Calculated properties

Crystal	Symmetry	Case	Functional	Theoretical band gap [eV]
NiCu5	P2/m	-	HSE12s	0.00
WSBr4	P-1	at 1 GPa	DD-r2SCANH	2.53
MgCN2	P63/mmc	-	DFT-LDA	3.50
Sc2In3YP6	P3m1	-	MGGAC	0.00
Sr3CoPtO6	R-3c	-	HSE06 hybrid DFT	2.72
Pb2HfSnO6	P4/mmm	-	evGW@r2SCAN	2.79
La2Rh3Cd	R-3m	-	DFT-LDA	0.00
Mg2AgAu3Cu10	Cm	-	HSE06 hybrid DFT	0.00
Sn4H6Cl10Si4	P-1	-	HSEsol	4.17
Bi2WO6	Aea2	-	DD-RSH-CAM	4.20
Ba2Ru3O8	C2/m	-2.4% biaxial strain in the (001) plane	r2SCAN meta-GGA	0.00
In2Se5	Cc	-3% uniaxial strain along [100]	r2SCANh	2.03
Zr3Bi2P	Cmcm	-	DFT-LDA	0.00
Ba3SnO4	Pmm2	-	revM06	3.27
Rh4NiCu	P3m1	-2.4% uniaxial strain along [0001], other dimensions held	r2SCAN meta-GGA	0.00
In6Al3GaP10	Pm	-1.5% biaxial strain in the (100) plane	HSE06 hybrid DFT	1.91